Q: What does transition-state theory on RPBE with PBEsol's prefactor give for one adsorbed ruthenium atom at a step with a triangular microfacet (B type) on the (111) surface of palladium (remark: the same calculation in r2SCAN+rVV10 missed its lab check on barriers; the adatom is metastable, as it's lower once it enters or rearranges the surface; the slab's magnetism may be an artefact; the prefactor is assumed, and may be tenfold off; only a scale, as the barrier is under 3 kT)?
A: The rate per path of descending the step by exchange (25 °C) is 1.9e+12 s⁻¹, the rate per path of descending the step by exchange (100 °C) is 2e+12 s⁻¹, the rate per path of descending the step by exchange (250 °C) is 2.1e+12 s⁻¹ and the rate per path of descending the step by exchange (400 °C) is 2.2e+12 s⁻¹.